Calculated properties

When LaNi4Ge2 in I4/mcm, No. 140 is calculated with hybrid DFT (HSE06), the DOS near E_F (about ±0.4 eV) is 0.448 states/eV per atom.

When As substituting for Se in Hg4SSe2Te in Pmm2 (1 in 8) is calculated with hybrid DFT (HSE06), the calculated energy of the lowest unoccupied state relative to the highest occupied state is 0.000 eV.

When Fe4CoSb4 in I4/m, No. 87 is calculated with DFT (PBEsol), the DOS near E_F (about ±0.4 eV) is 1.042 states/eV per atom, the electron spin polarization in an energy window around E_F is -31.79 % and the maximum spin magnetic moment on a single atom is 1.851 μ_B.

We ran DFT (r2SCAN) on substitutional I on the Se site (site 2 of 4) in Ta3RuSe8 in Cm, No. 8 (sublattice concentration 1/16) (remark: doubtful: it includes the strain energy of another functional's geometry) and found that its substitution energy is 0.26 eV.

We ran MS0 on substitutional Co on the Al site (4-fold site) in ordered MgIn0.5Al1.5O4 in C2/m, No. 12 (sublattice concentration 1/6) (remark: doubtful: it includes the strain energy of another functional's geometry) and found that its substitution energy is 5.65 eV.

We ran hybrid DFT (HSE06) on ScPdSi in P31m and found that its DOS near E_F (about ±0.4 eV) is 0.397 states/eV per atom.

We ran hybrid DFT (HSE06) on substitutional Se on the S site (site 1 of 2) in Cd2OS in Cm, No. 8 (Se doping level: 25%) and found that its calculated largest E_g near the Fermi energy is 0.921 eV and its calculated energy of the lowest unoccupied state relative to the highest occupied state is 0.921 eV.

When Sc3Fe2RuSi3 in Amm2, No. 38 is calculated with DFT (r2SCAN) (remark: doubtful: it relaxed to a cell whose proportions differ from the given one's by over 8%), the magnetization M is 0.48 μB per atom.

When a (100)-oriented surface of Ti4VIr3 in I4/mmm, No. 139 (thickness t = 6.5 Å) is calculated with DFT (PBEsol), the DOS near E_F (about ±0.2 eV) is 1.004 states/eV per atom, the electron spin polarization in an energy window around E_F is 1.67 % and the maximum spin magnetic moment on a single atom is 1.994 μ_B.

When K2CoF6 in Fm-3m, No. 225 is calculated with TASK, the maximum spin magnetic moment on a single atom is 3.532 μ_B.

We ran HSE03 on substitutional Ta on the W site in NbWTe4 in P-3m1, No. 164 (sublattice concentration 1/6) and found that its DOS near E_F (about ±0.4 eV) is 0.493 states/eV per atom.

When a neutral W-site vacancy (next to 12 Co, 1 Mo and 3 W) in NbW2MoCo8 in P3m1, No. 156 (periodic cell with 36 atoms) is calculated with DFT (r2SCAN) (remark: doubtful: the cells may be in different spin or electronic states, so their differences needn't come from the stated change), the DOS near E_F (about ±0.4 eV) is 1.014 states/eV per atom, the electron spin polarization in an energy window around E_F is -33.12 %, the net spin magnetic moment per cell is 40.37 μ_B and the maximum spin magnetic moment on a single atom is 1.741 μ_B.

We ran r2SCAN+rVV10 on a neutral I interstitial in CsCaI3 in R-3c, No. 167 (30-atom cell, chemical potentials of the pure elements) (remark: doubtful: it includes the strain energy of another functional's geometry) and found that its formation enthalpy is 0.58 eV.

We ran vdW-DF on a (110)-oriented surface of BaCaCdPAs in Cmc21, No. 36 (thickness t = 12.7 Å) and found that its electron affinity is 1.61 eV.

We ran r2SCANh on substitutional vanadium on the Hg site (site 4 of 4) in Hg7STe6 in I-4m2, No. 119 (sublattice concentration 1/14) (remark: doubtful: the moment doesn't fit the electron count, so bands are partly filled on this k-mesh) and found that its calculated energy of the lowest unoccupied state relative to the highest occupied state is 0.000 eV, its net spin magnetic moment per cell is 2.5 μ_B and its maximum spin magnetic moment on a single atom is 2.484 μ_B.

When a (100)-oriented surface of Ag8Sb in I4/mmm, No. 139 (thickness t = 8.7 Å) is calculated with r2SCAN+SOC, the calculated band gap E_g is 0.00 eV.

We ran r2SCAN+SOC on the (100) surface of Zr8Au in I4/mmm (14.3 Å film) (remark: doubtful: it includes the strain energy of another functional's geometry) and found that its E_surf is 1.80 J/m².

When the (100) surface of Cd2ZnS2Te in Imm2 (4.1 Å film) is calculated with hybrid DFT (HSE06), the average distance from each atom to its closest neighbor is 2.413 angstrom, the slab thickness d between the centres of the outermost atoms is 4.809 angstrom and the min. internuclear distance is 2.248 angstrom.

When BaCaZn in P4/nmm, No. 129 is calculated with DFT (PBEsol), the C33 is 31.38 GPa, the C44 is 12.65 GPa, the VRH Poisson's ratio is 0.224, the aggregate compressional wave velocity V_P is 3.077 km s⁻¹, the polycrystalline transverse sound velocity is 1.835 km s⁻¹ and the Debye temperature from elastic wave velocities is 186.7 K.

When a (110)-oriented surface of CrCo5Al4 in P4/mmm, No. 123 (thickness t = 8.0 Å) is calculated with DFT (PBEsol), the E_surf is 2.43 J/m².

When VAl4O7 in Cmcm, No. 63 is calculated with mTASK, the maximum spin magnetic moment on a single atom is 2.815 μ_B.

We ran DFT (PBEsol) on a (110)-oriented surface of PtAgCu2 in P4/mmm, No. 123 (thickness t = 5.9 Å) and found that its work function φ is 5.02 eV.

When a neutral In-site vacancy in K2NaInSb2 in Cmce, No. 64 (periodic cell with 24 atoms) is calculated with DFT (PBEsol) (remark: doubtful: the moment doesn't fit the electron count, so bands are partly filled on this k-mesh), the net spin magnetic moment per cell is 2.334 μ_B and the maximum spin magnetic moment on a single atom is 0.273 μ_B.

We ran SOGGA on a neutral Se vacancy in Sc4Sb3Se in Pmm2 (32-atom cell) and found that its DOS near E_F (about ±0.4 eV) is 0.487 states/eV per atom.